When hexagonal Al3Ir2La [P6/mmm, hexagonal] is calculated with optB88-vdW, the density of electronic states g(E) within roughly 0.4 eV on either side of the Fermi level is 0.586 states/eV per atom. When Pt8In2P [P4/mmm] is calculated with r2SCAN+SOC, the density of electronic states g(E) within roughly 0.4 eV on either side of the Fermi level is 0.423 states/eV per atom. We ran DFT-r2SCAN on Se-site P (P_Se) in rhombohedral ordered InTe0.5Se0.5 [R-3m, rhombohedral] (x_P = 25%) (remark: doubtful: the k-mesh, or the interpolation on it, may be too coarse) and found that its density of electronic states g(E) within roughly 0.4 eV on either side of the Fermi level is 0.355 states/eV per atom. When B-site Ge (Ge_B) in rhombohedral InSrB2O6 [R-3, rhombohedral] (1 out of 8) is calculated with DFT-PBEsol, the density of electronic states g(E) within roughly 0.4 eV on either side of the Fermi level is 0.447 states/eV per atom. When Ta-site Nb (Nb_Ta) in tetragonal AlCoIrTa [P4mm, tetragonal] (1 out of 8) is calculated with DFT-HSE06, the density of electronic states g(E) within roughly 0.4 eV on either side of the Fermi level is 0.416 states/eV per atom. When a neutral interstitial N atom (N_i) in hexagonal InAu6Mg [P-6m2, hexagonal] (cell size N_atoms = 24) is calculated with DFT-HSE06, the density of electronic states g(E) within roughly 0.4 eV on either side of the Fermi level is 0.231 states/eV per atom. When trigonal ordered Hf0.75Zr0.25Se0.75Te1.25 [P3m1, trigonal] is calculated with HSE06+D3(BJ), the density of electronic states g(E) within roughly 0.4 eV on either side of the Fermi level is 0.129 states/eV per atom. We ran DFT-HSE06 on a neutral Au vacancy (V_Au) in hexagonal AuHf4GeN2 [P-6m2, hexagonal] (cell size N_atoms = 32) and found that its density of electronic states g(E) within roughly 0.4 eV on either side of the Fermi level is 0.339 states/eV per atom. We ran r2SCAN+D3(BJ) on a neutral Sc vacancy (V_Sc) (next to 5 Bi and 1 Te) in tetragonal Bi4Sc5Te [I4/m, tetragonal] (cell size N_atoms = 30) and found that its density of electronic states g(E) within roughly 0.4 eV on either side of the Fermi level is 0.214 states/eV per atom. When a neutral Pd vacancy (V_Pd) (4-fold site) in hexagonal Al2Pd3Y [P63/mmc, hexagonal] (cell size N_atoms = 36) is calculated with DFT-r2SCAN, the density of electronic states g(E) within roughly 0.4 eV on either side of the Fermi level is 0.436 states/eV per atom. When Ca substituting for La in LaPdP [P63/mmc] (1 in 8) is calculated with HSE12s (remark: doubtful), the density of electronic states g(E) within roughly 0.4 eV on either side of the Fermi level is 0.133 states/eV per atom. When a neutral Sc vacancy in YScAgCu [P4mm] (32-atom cell) is calculated with DFT (LDA), the density of electronic states g(E) within roughly 0.4 eV on either side of the Fermi level is 0.838 states/eV per atom.